With r²SCAN, we obtain for SrBi2SnO6 (space group R3) (-0.8% biaxial strain in the (10-10) plane) an energy relative to the unstrained cell of -2.828 meV/atom and a mean in-plane stress, positive in tension of 1.089 GPa.
With r²SCAN, we obtain for WAs2 (space group C2/m) a formation energy of 0.57 eV per atom.
With GGA-PBEsol, we obtain for FeTi2Ga2 (space group P4/mbm) (-1.5% biaxial strain in the (001) plane) a volume of 14.3 Å³ per atom.
Calculations on InGa6Sb4As3 (space group R3m) with r²SCAN+rVV10 (remark: doubtful: it includes the strain energy of another functional's geometry) yield a formation energy of -0.23 eV per atom.
With GGA-PBEsol, we obtain for CuAlTe2 (space group Pmn21) a shear modulus (Hill average) of 23.18 GPa, a Young's modulus (Hill average) of 60.94 GPa, a Poisson's ratio (Hill average) of 0.314, a longitudinal speed of sound in a polycrystal of 4.017 km/s and a transverse speed of sound in a polycrystal of 2.091 km/s.
Calculations on TiMnFePt (space group F-43m) with r²SCAN (remark: doubtful) yield a density of states within about 0.2 eV of the Fermi level of 0.438 states/eV per atom, a mean Fermi velocity of 3.096 10⁵ m/s, a spin polarisation near the Fermi level of 18.84 %, a shear modulus (Hill average) of 58.33 GPa, a Young's modulus (Hill average) of 155.7 GPa and an elastic constant C11 of 201.2 GPa.
Calculations on Y3Pd2Mg4 (space group C2/m) (lattice fixed to that of Y3Pd2Zn4) with r²SCAN yield a mean distance to the nearest neighbour of 2.705 Å and a mean distance from the Mg site to its 3 nearest neighbours of 2.637 Å.
Calculations on AgAlGeS4 (space group I-4) (-1% uniaxial strain parallel to [001]) with r²SCAN yield a volume of 22.6 Å³ per atom.